DFT (LDA) predicts that ordered Sn0.5Ge0.5O2 (space group I41md, tetragonal) has a GeO2–SnO2 mixing energy (P42/mnm endmembers as reference) of 46.28 meV per atom.

DFT-PBEsol gives Fr4Au4SeS3 (space group Imm2) a ΔH_f of -0.70 eV atom⁻¹.

DFT-r2SCAN gives Lu4S4TeSe (space group C2/m, monoclinic) a volume of 26.9 Å3/atom.

WC gives Hg6S4SeTe (space group P3m1, trigonal) (remark: doubtful: it includes the strain energy of another functional's geometry) a ΔH_f of -0.31 eV atom⁻¹.

DFT-PBEsol gives HgAg2GeSe3Te (space group Cm, monoclinic) (at 4 gigapascals) a volume of 24.2 Å3/atom.

r²SCAN-L predicts that AlZnY2 (space group Amm2, orthorhombic) has a density of states N(E) averaged over approximately E_F ± 0.2 eV of 1.002 states/eV per atom and an average v_F of 2.647 10⁵ m/s.

HSE06+D3(BJ) predicts that V2S5 (space group P21/m, monoclinic) (under biaxial strain of +1% in the (001) plane) has a calculated E_g^dir of 0.572 eV, an E_strain of 1.502 meV per atom and an average of the two in-plane principal stresses (tension taken as positive) of 1.190 GPa.

TM predicts that GaAlBaPo4 (space group I222, orthorhombic) has a volume of 36.4 Å3/atom.

LAK predicts that Ge3S4Se2 (space group P3m1) has a calculated E_g^dir of 1.111 eV.

WC predicts that Li2RbP (space group R-3m, rhombohedral) has an average electron effective mass of 0.21 m₀.

WC gives SnRh2Cd (space group Fm-3m, cubic) a density of states N(E) averaged over approximately E_F ± 0.2 eV of 0.665 states/eV per atom and an average v_F of 3.742 10⁵ m/s.

DFT-r2SCAN predicts that SrMgZn5 (space group I-4m2) has a phonon-limited basal-plane resistivity at 300 K of 21.38 micro-ohm cm, an e-ph resistivity at 300 K (I ∥ c) of 19.40 micro-ohm cm, an electron-phonon coupling constant λ of 0.483 and a mean free path of electrons at 300 K of 8.602 nm.

DFT-HSE06 predicts that Sc6O (space group P-31m) has a ΔH_f of -0.87 eV atom⁻¹.

GFN1-xTB (tight binding) gives CdPb4Te5 (space group I4/m, tetragonal) a bulk elastic modulus of 75 GPa.

PET-MAD-S 1.6 (machine-learned potential) gives InHg2AgS4 (space group I-42m, tetragonal) a ΔH_f of -0.41 eV atom⁻¹.

DFT (LDA) gives SbAlO3 (space group Pm-3m, cubic) a ΔH_f of -2.13 eV atom⁻¹.

DFT-r2SCAN predicts that TaAlO4 (space group F-43m, cubic) (keeping the AlVO4 lattice) has a calculated VBM–CBM gap of 5.58 eV.

DFT-HSE06 predicts that ScAgSe2 (space group I-42d, tetragonal) (keeping the AgInSe2 lattice) has a calculated VBM–CBM gap of 2.67 eV.

PBEsol+DMFT predicts that SnVZr (space group P4/nmm, tetragonal) (keeping the ZrTiSn lattice) has a largest screened d-shell local moment in the paramagnetic phase of 0.542 μB, a maximum short-time (τ = 0) d-shell moment of 2.064 μB and a quasiparticle mass enhancement 1/Z of 1.442.

DFT-PBEsol gives Zn2CdSeTe2 (space group P3m1, trigonal) (remark: doubtful: the gap is so narrow that the bands may be crossed or inverted) a calculated E_g^dir of 0.123 eV.

DFT-r2SCAN predicts that L12 Ir3Ti has a bulk elastic modulus of 321 GPa.

PET-MAD-S 1.6 (machine-learned potential) predicts that AlIr2TaSr (space group I-4m2, tetragonal) has a bulk elastic modulus of 124 GPa.

DFT-PBEsol predicts that AlGaLi2Se2S2 (space group C2, monoclinic) has a volume of 20.9 Å3/atom.

DFT-r2SCAN gives Eu2FeH6 (space group Fm-3m) (-1% biaxial strain in the (001) plane) a lowest ω_opt(Γ) (< 0 if imaginary) of 104.7 cm-1.